Computed values

Compound  Case  Functional  Remark  Hill average of the bulk modulus, K_H [GPa]  Arithmetic mean of the Voigt and Reuss shear moduli [GPa]
polar o-HfO2 co-doped on the cation sublattice with In (6.25%) and Nb (6.25%)  cell and ions relaxed to zero stress, single Hf28In2Nb2O64 SQS cell  PBEsol  not checked against measurements  211  108
Nd-doped monoclinic Hf0.5Zr0.5O2 (P21/c) with Nd on 18.8% of cation sites and charge-compensating vacancies on 4.69% of O sites  cell and ions relaxed to zero stress, single Hf13Zr13Nd6O61 SQS cell  r²SCAN+rVV10  not checked against measurements; a more distorted form of the stress-free monoclinic phase is lower  169  76
Hf0.5Zr0.5O2 (polar orthorhombic Pca2₁) doped with Ba on 9.38% of the cation sublattice and charge-balanced by vacancies on 4.69% of O sites  cell and ions relaxed to zero stress, single Zr15Hf14Ba3O61 SQS cell  r²SCAN+rVV10  not checked against measurements; a more distorted form of the stress-free polar phase is lower  181  79
tetragonal ZrO2:Sn (P42/nmc, Sn at 12.5% of cations)  cell and ions relaxed to zero stress, single Zr28Sn4O64 SQS cell  r²SCAN+rVV10  not checked against measurements  164  62
polar orthorhombic (Pca21) Hf0.5Zr0.5O2 with Gd on 3.12% of the cation sites and Ta on 3.12% of the cation sites  stress-free, one quasi-random Hf15Zr15GdTaO64 cell  HSE06  not checked against measurements  208  111
polar orthorhombic (Pca21) ZrO2 with Y on 6.25% of the cation sites and Nb on 6.25% of the cation sites  stress-free, one quasi-random Zr28Y2Nb2O64 cell  HSE06  not checked against measurements  197  104
polar o-ZrO2 co-doped on the cation sublattice with Y (3.12%) and V (3.12%)  cell and ions relaxed to zero stress, single Zr30YVO64 SQS cell  PBEsol  not checked against measurements  188  94
Al,Ce-codoped polar orthorhombic (Pca2_1) Hf0.5Zr0.5O2 with Al on 6.25% and Ce on 3.12% of the cation sites and compensating vacancies on 1.56% of the O sites  cell and ions relaxed to zero stress, single Zr15Hf14Al2CeO63 SQS cell  r²SCAN+rVV10  not checked against measurements  204  99